Within rev-vdW-DF2, SiH(CH3)3 adsorbed on the (0001) face of ruthenium with an existing adlayer of 2.5 acac/nm² (1.59 nm² cell, acac: acetylacetonate) is found to have an adsorbate C–Si bond length of 1.88 angstrom and an adsorbate Si–H bond length of 1.50 angstrom.